{"compound": "Y3IrPd2Al3", "space_group": "P-62m", "system": "(10-10) surface, 6.0 Å film", "method": "HISS", "remark": "doubtful: it includes the strain energy of another functional's geometry", "surface energy σ [J m⁻²]": 1.3}
{"compound": "pyrite-type lead dioxide", "system": "Pb-site Nb, 1 in 16", "method": "DFT-r2SCAN", "unit-cell parameter a [Å]": 5.356, "⟨dNN⟩ (dopant site, 6-fold coordination) [Å]": 2.015, "change in average atomic volume [%]": -0.575}
{"compound": "Sc5SiSe4", "space_group": "I4/m", "method": "DFT-r2SCAN", "electronic density of states near the Fermi level (within about 0.2 eV) [states/eV per atom]": 0.485}
{"compound": "ordered PtS0.75Se1.25", "system": "neutral vacant Se site (site 3 of 5) in a sheet, 36-atom cell, from the pure elements", "method": "DFT-r2SCAN", "E_form [eV]": 2.1}
{"compound": "NbWCrMn", "space_group": "F-43m", "system": "neutral Mn vacancy, 32-atom cell", "method": "DFT-r2SCAN", "mean radial displacement of the defect's first coordination shell (positive outward) [Å]": -0.046, "maximum host-atom displacement [Å]": 0.110}
{"compound": "V5KS8", "space_group": "C2/m", "system": "neutral vacant vanadium site (site 1 of 3), 28-atom cell", "method": "DFT-r2SCAN", "electronic density of states near the Fermi level (within about 0.4 eV) [states/eV per atom]": 0.335, "DOS spin polarization near EF [%]": 95.91, "net magnetic moment of the simulation cell (spin only) [μ_B]": 15, "maximum spin magnetic moment on a single atom [μ_B]": 1.775}
{"compound": "Ga2Zn2SrBa2 (11-20)", "space_group": "R-3m", "system": "11.2 Å film", "method": "DFT-r2SCAN", "workfunction [eV]": 2.7}
{"compound": "ZrGeO4", "space_group": "I41/a", "system": "Ca substituting for Zr, 1 in 4", "method": "DFT (LDA)", "net magnetic moment of the simulation cell (spin only) [μ_B]": 2, "maximum spin magnetic moment on a single atom [μ_B]": 0.232}
{"compound": "Pt5Ru3 (1 1 0)", "space_group": "P4/mmm", "system": "9.6 Å film", "method": "DFT-r2SCAN", "theoretical E_gap [eV]": 0.0}
{"compound": "AlTa2ZrC4", "space_group": "P1", "method": "DFT (LDA)", "electronic density of states near the Fermi level (within about 0.4 eV) [states/eV per atom]": 0.196}
{"compound": "Nb10Ta5ScC8", "space_group": "Pm", "system": "close pair", "method": "HISS", "electronic density of states near the Fermi level (within about 0.4 eV) [states/eV per atom]": 0.260}
{"compound": "AgPdS4", "space_group": "P2/c", "system": "neutral vacant Pd site, 24-atom cell, from the pure elements", "method": "WC", "remark": "doubtful: it includes the strain energy of another functional's geometry", "E_form [eV]": 2.0}
{"compound": "V2CdCaO7", "space_group": "C2", "method": "DFT-r2SCAN", "bulk modulus K [GPa]": 86}
{"compound": "copper selenophosphate", "space_group": "I-42m", "system": "P-site Sn, 1 in 5", "method": "DFT-PBEsol", "substitution energy [eV]": -0.9}
{"compound": "fluorite-type neptunium dihydride (1 1 1)", "system": "8.9 Å film", "method": "DFT-PBEsol", "remark": "not the ground state", "electronic density of states near the Fermi level (within about 0.2 eV) [states/eV per atom]": 1.550, "DOS spin polarization near EF [%]": 81.56, "maximum spin magnetic moment on a single atom [μ_B]": 3.024}
{"compound": "WSTe", "space_group": "Imm2", "system": "ultrathin sheet, 2 layers", "method": "r2SCAN+D3(BJ)", "conduction band minimum below the vacuum level [eV]": 3.8}
{"compound": "Ti5Hf2C2N5", "space_group": "C2/m", "system": "neutral Hf vacancy, 42-atom cell, from the pure elements", "method": "optB88-vdW", "remark": "doubtful: it includes the strain energy of another functional's geometry", "E_form [eV]": 4.4}
{"compound": "CaMgF4", "space_group": "C2/c", "system": "(001) surface, 7.8 Å film", "method": "r2SCAN+D4", "surface energy σ [J m⁻²]": 0.8}
{"compound": "ScAlO3", "space_group": "P21/m", "system": "(010) surface, 9.7 Å film", "method": "MACE-MPA-0 (machine-learned potential)", "surface energy σ [J m⁻²]": 1.4}
{"compound": "Ba5Ga2Sb", "space_group": "Fmmm", "system": "Sr substituting for Ba (4-fold site), 1 in 20", "method": "DFT-r2SCAN", "electronic density of states near the Fermi level (within about 0.4 eV) [states/eV per atom]": 0.867}
{"compound": "Cr2WV", "space_group": "P4/mmm", "system": "W-site Nb, 1 in 8", "method": "PET-MAD-S 1.6 (machine-learned potential)", "substitution energy [eV]": 0.3}
{"compound": "Ir", "space_group": "P63/mmc", "system": "(0001) surface, 4.4 Å film", "method": "r2SCAN+SOC", "surface energy σ [J m⁻²]": 2.4}
{"compound": "AgAuSc (1 0 0)", "space_group": "P4/nmm", "system": "8.8 Å film", "method": "mTASK", "workfunction [eV]": 3.1}
{"compound": "Rb2InBiBr4Cl2", "space_group": "P1", "method": "DFT-HSE06", "mean nearest-neighbour (NN) separation for bromine [Å]": 2.873}